Calculated properties

According to optB88-vdW//r2SCAN+rVV10, the reaction O-[C5H13O2Si]* + HfI4 → O-HfI3* + [C5H13O2Si]I at a full inhibitor layer of trimethoxy(propyl)silane (bound by Si(nPr)(OMe)3 + H* → SiC5H13O2* + CH4O; 2.8 per nm²), less one molecule per cell, on a-SiO<sub>2</sub> slab with 4.1 surface OH per nm² (surface cell area 1.45 nm²) (remark: not checked against measurements; one patch of a glass that a learned potential made; the slab has a lower form) has a ΔE<sub>TS</sub> (vs. separated reactants) of 0.65 eV, an E<sub>TS</sub> − E<sub>IS</sub>, with the adsorbed state as initial state (IS) of 2.06 eV, a reaction energy before product desorption, relative to the separated reactants of -0.48 eV and a ΔE<sub>rxn</sub> (separated reactants → separated products) of 0.56 eV.
According to r2SCAN+rVV10, the reaction Ru(EtCp)2 → C14H17Ru* + H* (by C-H scission; Ru(EtCp)2 = bis(ethylcyclopentadienyl)ruthenium) at a full inhibitor layer of 3-hexyne (bound by hexyne → C6H9* + ½ H2; 3.3 per nm²), less one molecule per cell, on bare Mo(110) (1.54 nm² cell) (remark: not checked against measurements) has a ΔE<sub>TS</sub> (vs. separated reactants) of 0.01 eV, an E<sub>TS</sub> − E<sub>IS</sub>, with the adsorbed state as initial state (IS) of 0.73 eV, a shift of the transition-state energy by the inhibitor, inhibited less uninhibited surface, each at its best site of 3.10 eV and a reaction energy before product desorption, relative to the separated reactants of -1.13 eV.